r²SCAN gives Mg$_{2}$ReN$_{3}$ in C2/c, No. 15 a formation energy of -0.64 eV/atom.
r²SCAN gives Ir$_{3}$Si in I4/mcm, No. 140 a formation energy of -0.40 eV/atom. In experiments on it, the formation enthalpy is -36.7 kcal/mol (298 K).